Mg<sub>2</sub>Au<sub>3</sub>Ag<sub>3</sub>Hg [#8] | PBEsol (remark: doubtful: the cell and its end members may not have kept one structure) | mixing enthalpy with respect to C2/m Mg<sub>2</sub>Au<sub>3</sub>Ag<sub>4</sub> and C2/m Mg<sub>2</sub>Au<sub>3</sub>Hg<sub>4</sub>: -3.810 meV per atom